First-principles data

## hexagonal LaBr3(0001), 6.7 Å film
DFT-HSE06 results
surface energy: 0.31 J/m2

## monoclinic ordered Sn0.2Ge0.4Si0.4(110) (space group C2/m, No. 12), 8.0 Å film, hydrogen-capped
N12 results
computed band gap: 1.62 eV

## Ti5V3C2N2 (space group Cm), B substituting for C (next to 3 Ti and 3 V), 1 in 4
DFT-PBEsol results
density of states within about 0.4 eV of the Fermi level: 0.558 states/eV per atom

## RuRh2 (space group P-3m1)
DFT-PBEsol results
density of states within about 0.2 eV of the Fermi level: 1.067 states/eV per atom
mean Fermi velocity: 5.461 10⁵ m/s

## monoclinic AlNb2C (space group Cm, No. 8)
DFT-r2SCAN results
remark: doubtful: the average over energy may be far from the value at the Fermi level itself, and can even change the other way
density of states within about 0.4 eV of the Fermi level: 0.332 states/eV per atom

## orthorhombic Co6Al5Ge(010) (space group Cmmm, No. 65), 18.0 Å film
DFT-PBEsol results
computed band gap: 0.00 eV

## K₂PbZrSe₄ (space group No. 10), rubidium substituting for potassium (site 1 of 2), sublattice concentration 1/8
DFT-HSE06 results
remark: doubtful: it includes the strain energy of another functional's geometry
substitution energy: 0.00 eV

## trigonal Ga6PAs5 (space group P31m, No. 157), neutral As vacancy (V(As)) (site 1 of 2), 36-atom cell
DFT (LDA) results
remark: doubtful
net spin moment of the cell: 0.000 μB
largest spin moment on one atom: 0.000 μB

## Pd3Ni (space group P63/mmc), (0001) surface, 4.4 Å film
EAM (force field) results
surface energy: 1.52 J/m2

## orthorhombic Nb3Pd(010) (space group Cmmm, No. 65), 8.7 Å film
DFT-HSE06 results
density of states within about 0.2 eV of the Fermi level: 0.823 states/eV per atom

## hexagonal Y3NiZn2Al3 (space group P-62m, No. 189)
DFT-HSE06 results
computed band gap: 0.00 eV

## B₅N₃P₂ (space group No. 44), zinc substituting for boron (next to 4 N), sublattice concentration 1/35
DFT-r2SCAN results
substitution energy: 0.90 eV

## tetragonal TaPd14Cu (space group P4/mmm, No. 123), neutral antisite Cu on the Pd sublattice (Cu(Pd)) (site 3 of 5), 32-atom cell, from the pure elements
DFT-PBEsol results
defect formation energy: 0.04 eV

## tetragonal Mg2Ir2Si (space group P4/mbm, No. 127), neutral Si vacancy (V(Si)), 40-atom cell, from the pure elements
DFT-r2SCAN results
defect formation energy: 2.42 eV

## orthorhombic Rb2AgNbS4(010) (space group Fddd, No. 70), 13.5 Å film
HISS+SOC results
electron affinity: 2.75 eV

## MgHg2ZnS4 (space group R3m)
SevenNet-l3i5 (machine-learned potential) results
shear modulus (Hill average): 16.33 GPa
Young's modulus (Hill average): 44.32 GPa
elastic constant C11: 75.89 GPa
elastic constant C12: 40.79 GPa
elastic constant C13: 35.81 GPa
elastic constant C33: 89.70 GPa

## WCo5 (space group Pm)
PBEsol+DMFT results
largest lasting moment of a d shell in the paramagnet: 0.625 μB
largest instantaneous moment of a d shell: 1.597 μB
mass enhancement of the quasiparticles: 1.872

## orthorhombic ordered KLi2Sb0.5As0.5 (space group Pmm2, No. 25)
DFT (LDA) results
bulk modulus: 22 GPa

## monoclinic ordered CdS0.75Te0.25 (space group Cm, No. 8)
DFT-HSE06 results
energy of formation: -0.70 eV/atom

## hexagonal La6InPbGe (space group P-6, No. 174)
vdW-DF-C09 results
remark: doubtful: it includes the strain energy of another functional's geometry
energy of formation: -0.47 eV/atom

## cubic Fr2NaAsBr6 (space group Fm-3m, No. 225), neutral Fr vacancy (V(Fr)), 40-atom cell
DFT-r2SCAN results
net spin moment of the cell: 1 μB
largest spin moment on one atom: 0.034 μB

## monoclinic Pd2Au8Ag(110) (space group C2/m, No. 12), 7.8 Å film
DFT-r2SCAN results
mean distance to the nearest neighbour: 2.787 Å
distance between the film's outermost nuclei: 7.155 Å
shortest distance between two atoms: 2.759 Å

## PdAg2 (space group Pnma), (001) surface, 13.6 Å film
optB88-vdW results
density of states within about 0.2 eV of the Fermi level: 0.348 states/eV per atom

## tetragonal Tl5Te3 (space group I4/mcm, No. 140), Te-site S (S(Te)) (10-fold site), 1 in 12
DFT (LDA) results
substitution energy: -0.03 eV